Calculated properties

[GGA-PBE] BiCuOTe(1 0 0) surface (P4/nmm, no. 129), t_film = 8.0 Å: surface formation energy = 0.3 J/m^2
[bond-order (force field)] ZnCd₂Te₃(0 1 0) surface (Imm2, no. 44), t_film = 6.7 Å: surface formation energy = 0.6 J/m^2